First-principles data

crystal  symmetry  system  functional  remark  result
clean (001)-oriented monoclinic HfO2 surface  -  C atom (bonded to 3 H and Si, and to Hf of the surface) of intact adsorbed SiMe4, surface coverage 0.95 nm⁻²  HSE06 ΔSCF on r2SCAN+rVV10 geometries  its lab check passed, but had no case like this; the surface is metastable, as it has a lower form  binding energy Eb of the carbon 1s level with respect to the vacuum level of the surface without adsorbates (calibrated to one measured line) 289.63 eV
B1 magnesium monoxide  -  N(O)-Ti(Mg) complex, charge 0, spin 1/2, about C4v symmetry, nucleus: N with 1 Ti at 1.89 Å and 5 Mg at 2.12 to 2.16 Å, part of the defect, 1.89 Å from the atom with the most spin  HSE  -  isotropic part of the nitrogen-14 hyperfine tensor -3.48 MHz; ¹⁴N anisotropic hyperfine constant b (A∥ = a + 2b) 0.61 MHz; CQ(¹⁴N) -0.92 MHz; asymmetry of the EFG tensor 0.00; net unpaired spin inside the atomic Voronoi polyhedron -0.029 electrons; s-projected spin magnetization within the atom's PAW sphere -0.002 electrons
MoBr4 on CH3/Mo(110) at a precoverage of 7.1 CH3/nm²  -  1.12 nm² of surface per periodic cell  rev-vdW-DF2  -  nearest-neighbour distance from adsorbate Mo to surface Mo 2.61 Å; shortest interfacial Br–Mo bond, adsorbate Br to surface Mo 2.62 Å; longest Mo–Br bond in the adsorbed species 2.66 Å
amorphous In-Zn oxide (In:Zn = 1:5)  -  Zn atom (neighbours O at 1.89, 1.91 and 1.94 Å; nearest metal Zn at 2.71 Å; 1.85 Å from the defect) at an O vacancy (charge +2; the missing O was bonded to 4 Zn; nearest metals Zn at 1.9 Å, Zn at 1.9 Å, Zn at 2.1 Å, Zn at 2.3 Å and Zn at 3.4 Å)  r²SCAN  not checked against measurements; a learned potential made the glass; includes a lasting rearrangement of the glass; without the cell's charged background, about 0.2 eV higher per unit of positive charge; with the core hole its sign may differ  initial-state contribution to the Zn 1s binding energy shift from the average over Zn atoms in the defect-free film 1.01 eV; ΔEB(Zn 1s, initial state) with respect to the same site in the defect-free cell 0.83 eV
decomposition of adsorbed Hf(NH)Br3 to adsorbed HfBr3 and adsorbed NH on Hf/N-terminated HfN(100)  -  -  harmonic transition-state theory on optB88-vdW//rev-vdW-DF2  the same calculation in rev-vdW-DF2 missed its lab check on barriers; only an estimate, as no saddle converged  log₁₀ of the forward rate constant kf (s⁻¹) at 200 °C -12.8; log₁₀ of the forward rate constant kf (s⁻¹) at 300 °C -8.4; log₁₀ of the forward rate constant kf (s⁻¹) at 400 °C -5.3; log10 of the backward rate constant in site⁻¹ s⁻¹ at 300 °C and unit coverages 10.1
amorphous InGaZnO4 (bare surface)  -  recoil ejection of Ga from the surface, 14.85 eV Ga recoil perpendicular to and away from the surface, site 1.28 Å below the outermost atom, 4 Ga–O surface bonds, cell area 1.16 nm², 0 K, one run  r2SCAN molecular dynamics  a learned potential made the glass  magnetic moment from the spin density inside the Ga's atomic spheres at a simulation time of 77.22 fs 0.01 μB; magnetic moment from the spin density inside the Ga's atomic spheres at a simulation time of 94.13 fs 0.00 μB; magnetic moment from the spin density inside the Ga's atomic spheres at a simulation time of 109.13 fs 0.00 μB; magnetic moment from the spin density inside the Ga's atomic spheres at a simulation time of 130.13 fs 0.07 μB
zinc-blende cadmium(II) telluride  -  point defect K(Cd), chemical potentials referenced to the elemental phases  r2SCAN+rVV10 with HSE06 band edges  not checked against measurements  formation energy for EF in the middle of the band gap 0.32 eV; lowest-formation-energy charge state at midgap -1 e
rhenium  P6_3/mmc  cleavage along the (0001) plane, cleaved between atomic layers spaced 2.23 Å apart  RPBE on rescaled r2SCAN geometries  not checked against measurements; in r2SCAN the structure is unstable, or nearly so, even before it's strained; may depend on the slab's thickness  Griffith work of fracture after relaxation in a 1×1 in-plane cell (both fracture surfaces together) 4.95 J/m^2
AlH(CH3)2* → AlH(CH3)* + CH3* step on a mixed Al/Ni-terminated NiAl(110) slab carrying 7.5 co-adsorbed Cl per nm²  -  0.94 nm² of surface per periodic cell  harmonic transition-state theory on RPBE//rev-vdW-DF2  the layer rearranges into a higher form than its reference, and a lower one may exist  log₁₀ of the forward rate constant kf (s⁻¹) at 200 °C 8.3; log₁₀ of the forward rate constant kf (s⁻¹) at 300 °C 9.0; log₁₀ of the forward rate constant kf (s⁻¹) at 400 °C 9.5
threefold-coordinated Si atom (O_3≡Si•) near the interface of SiO2 on Si(001) (model 2)  -  2.6 Å into the amorphous SiO2 from interface 1, total charge 0, reaction: Si• + H2O → Si-OH + H  r²SCAN  one path at one site in one model; the bonds that change differ from those named; the products have a lower arrangement; not checked against measurements  activation energy for the reverse reaction, Ea,r 0.84 eV
amorphous indium gallium zinc oxide with an atomic ratio of In:Ga:Zn = 1:1:2  -  O atom (bonded to 2 In and 1 Ga; 3.57 Å from the defect) at an O vacancy (charge +2; the missing O was bonded to 2 In and 2 Zn; nearest metals Zn at 1.8 Å, In at 2.3 Å, In at 2.3 Å, Zn at 2.8 Å and Ga at 3.3 Å)  HSE06 on r2SCAN geometries  such values missed their lab check; a learned potential made the glass  ¹⁷O quadrupolar coupling constant C_Q -3.46 MHz
α-cristobalite SiO2(101) surface with 4.9 single silanol groups per nm²  -  band of the bend of OH bonded to Si (mixed with the Si-O stretch of OH bonded to Si; motion of the slab's own bonds; the 3rd highest in wavenumber of 3 such; 2 modes per cell) at the reacting site before the step Hf-O-H* + ZrCl4 → Hf-O-ZrCl3* + HCl (earlier: HfCl4 binds at O-H and loses Cl as HCl, then H2O replaces the grafted group's Cl with OH, releasing HCl (three times)), cell covering 1.6 square nanometres  r2SCAN+rVV10  -  contribution of the assigned motion to the band 52 %
β-Si3N4(0001) (NH2: 6.0 nm⁻², NH: 6.0 nm⁻²)  -  band of the Ru-C stretch of CH bonded to two C and Ru (mixed with the skeletal bend at CH bonded to two C and Ru; one mode per cell) at the reacting site after the step Ru(chd)(CO)3 → Ru(chd)(CO)2* + CO (chd = 1,3-cyclohexadiene), cell covering 1.5 square nanometres  rev-vdW-DF2  the product may have lower forms  ⟨d⟩ of the stretching bonds 2.164 Å
diamond (carbon)  -  Be(C)-V(C) complex, charge +1, spin 1/2, about Cs symmetry, nucleus: C with 3 C at 1.50 to 1.51 Å and 1 Be at 2.03 Å, with the most spin  HSE  may not be the lowest state of this charge  isotropic ¹³C hyperfine coupling constant 75.6 MHz; anisotropic ¹³C HFC A_aniso (A∥ = A_iso + 2A_aniso) 30.0 MHz; net unpaired spin inside the atomic Voronoi polyhedron 0.271 electrons; s-projected spin magnetization within the atom's PAW sphere 0.016 electrons; PAW-sphere p spin population of the atom 0.164 electrons
molybdenum-doped Zn2SnO4 (P4122) (Mo on 3.12% of Zn sites, 7.7 × 10²⁰ Mo atoms per cm³)  -  neutral dopant in a periodic supercell, site coordinated by 6 O, undoped r2SCAN lattice parameters, without SOC  r²SCAN  not checked against measurements  EF − E_CBM of the pure host at equal electron concentration with a homogeneous compensating background charge 0.969 eV
aluminium  Fm-3m  Cu solute  RPBE on r2SCAN geometries  the same calculation in r2SCAN missed its lab check on differences between solutes  equilibrium activation energy for diffusion by the vacancy mechanism, relative to its most stable site 1.09 eV
O-vacancy defect in a-In-Ga-Zn-O of metal composition In:Ga:Zn = 1:1:4 (atomic)  -  sample #4, 156 atoms  HSE06 + transition-state theory with r2SCAN prefactors  a learned potential made the glass; not checked against measurements; corrected for the glass's own relaxation  log10 of the Arrhenius prefactor of the diffusivity in cm²/s for charge +2 between 100 and 400 °C -1.5
glassy SiO_x at x = 1.5 (Si44O66 structural model)  -  reaction Si-O + NH3 → Si-NH2 + H-O of one molecule with one Si-O bond, at one Si–O bond (1.63 Å) chosen for its low-lying transition state, where the attacked Si has 3 O and 1 Si neighbors and the leaving O has 2 Si neighbors and a bond angle of 157°  r2SCAN+rVV10  this method missed its lab check on reaction energies; the glass is a bond-switching model  product-state energy with the free molecule plus empty glass as the zero of energy (negative = more stable) 0.57 eV
an O vacancy with 2 N in place of 2 O beside it near the interface of orthorhombic Hf0.5Zr0.5O2(100) on amorphous Al2O3  -  0.7 Å into the amorphous Al2O3 from interface 1  HSE  one site in one model  net spin magnetic moment in charge state -2 0.00 μB
hafnium(IV) silicate  I4_1/amd  point defect Ti(Hf), charge -2, spin 1, about Cs symmetry, nucleus: Hf with 8 O at 2.06 to 2.36 Å, 3.51 Å from the atom with the most spin  DD-PBE0 on HSE06 geometries  -  net unpaired spin inside the atomic Voronoi polyhedron 0.004 electrons
porous organosilicate glass (SiCOH) with two methyl groups to three Si (modelled as Si27C18O45H54)  -  reaction Si-O + H2S → Si-SH + H-O of one molecule with one Si-O bond, at one 1.63 Å bond picked for a low transition state, with the attacked Si bonded to 3 O and 1 C, and the leaving O to 2 Si at an angle of 144° to the bond  r2SCAN on r2SCAN+rVV10 geometries  not checked against measurements; the glass is a bond-switching model  ΔE(free molecule + empty glass → pre-reaction complex) -0.01 eV
Sc_Si in the topmost plane of tetragonal WSi2(112) (Si termination)  -  -  rev-vdW-DF2  -  signed vertical distance of Sc above the clean slab's top atoms 0.34 Å; Δr(Sc) relative to the lattice site 0.36 Å; shortest Sc–W distance 2.72 Å; shortest Sc–Si distance 2.76 Å; Bader effective charge of Sc 1.30 e; maximum atomic displacement d_max in the host 0.22 Å
gas-phase dissociation Ga(NH2)(NHtBu)2 → Ga(NH2)(NHtBu) + NHtBu  -  -  r2SCAN-D4//ωB97X-D3(BJ)  not checked against measurements  0 K bond dissociation energy 3.28 eV
short-circuited metal-ferroelectric-metal capacitor of P4mm KNbO3(001) with SrO-terminated SrMoO3(001) as the metal  -  17 cation planes thick, ending in NbO2, cubic perovskite SrMoO3 strained to fit the film, started as one domain, polarity named as it started, planes counted from the interface that the polarization points away from  r2SCAN+rVV10  not checked against measurements; the film split into two opposed domains, so its polarization and field are only means  layer-resolved out-of-plane cation–anion polar shift (cation layer 13) -0.08 Å; layer-resolved out-of-plane cation–anion polar shift (cation layer 14) -0.07 Å; layer-resolved out-of-plane cation–anion polar shift (cation layer 15) -0.13 Å; layer-resolved out-of-plane cation–anion polar shift (cation layer 16) -0.12 Å; layer-resolved out-of-plane cation–anion polar shift (cation layer 17) -0.19 Å
amorphous SiO2 with one OH group to six Si (modelled as Si36O75H6)  -  reaction Si-OH + HBr → Si-Br + H2O of one molecule with one Si-OH bond, at one 1.61 Å bond picked as typical, with the attacked Si bonded to 4 O, and the leaving O to 1 H and 1 Si at an angle of 125° to the bond  r2SCAN on r2SCAN+rVV10 geometries  barely checked against measurements; the glass is a bond-switching model; probably about 0.2 eV too low, to judge by coupled cluster on molecules; a higher saddle may lie on the way  transition-state energy relative to the gas-phase molecule and pristine glass 1.39 eV; barrier to reaction from the molecule's energetically most favourable state beside the bond 1.44 eV
the gas-phase dissociation BCl3(NMe3) → BCl3 + NMe3  -  -  CCSD(T)//ωB97X-D3(BJ)  not checked against measurements  0 K bond dissociation energy 1.43 eV
trimolybdenum silicide  Pm-3n  Cr3Si-type phase, under pure shear stress on (001) along [010]  r²SCAN  past the first instability in r2SCAN  separation of the molybdenum–silicon neighbours most extended by the load when sheared to 31.5% strain 3.299 Å; separation of the molybdenum–silicon neighbours most extended by the load when sheared to 35% strain 3.372 Å; separation of the molybdenum–silicon neighbours most extended by the load when sheared to 38.5% strain 3.438 Å; separation of the molybdenum–silicon neighbours most extended by the load when sheared to 42% strain 3.484 Å
ferroelectric lithium metatantalate  R3c  point defect Br(O)  HSE  -  closest bromine–oxygen distance, charge state +5 1.84 Å; displacement of Br from the lattice site in charge state +5 1.75 Å; closest bromine–oxygen distance, charge state +3 1.80 Å; displacement of Br from the lattice site in charge state +3 0.78 Å; closest bromine–lithium distance, charge state +1 2.25 Å; displacement of Br from the lattice site in charge state +1 0.46 Å
Hf  P63/mmc  Li migration by the interstitial mechanism  r²SCAN  this method missed its lab check  height of the highest saddle point above the substitutional configuration of the diffusing atom 2.23 eV
coherent, periodic (111) multilayer of perovskite-phase SrZrO3 and BaZrO3  -  1 and 1 cation planes in turn, stress-free, space group Pmn21, pseudocubic axes a ≤ b ≤ c, single domain at 0 K and fixed strain  r2SCAN+rVV10 with PBEsol's Born charges and ε∞  not checked against measurements; the cell is polar, so this may be a frozen ferroelectric's response  minimum principal static relative permittivity 34.4; intermediate principal static relative permittivity 39.1; highest principal value of the static permittivity tensor 45.4
gaseous S(NHMe)(NEtMe)  -  name: (ethylmethylamido)(methylamido)sulfur  ωB97M-V//ωB97X-D3(BJ)  -  contribution of nitrogen 2p atomic orbitals to the molecular orbital that loses an electron on vertical ionization 55 %; contribution of sulfur 3p atomic orbitals to the molecular orbital that loses an electron on vertical ionization 27 %; contribution of hydrogen 1s atomic orbitals to the molecular orbital that loses an electron on vertical ionization 11 %; contribution of carbon 2p atomic orbitals to the molecular orbital that loses an electron on vertical ionization 4 %; r_rms (ionized orbital, vertical ionization) 1.9 Å
trigonal lithium metaniobate  -  point defect Ir(Li)  DD-RSH-CAM  spin-orbit coupling matters here, and is left out; less sure for a partly filled d or f shell; an unsure finite-size correction; the carriers may be the host's own; a charge may not be stable  ε(6+/5+) − Ev 0.89 eV; Ec − ε(6+/5+) 5.31 eV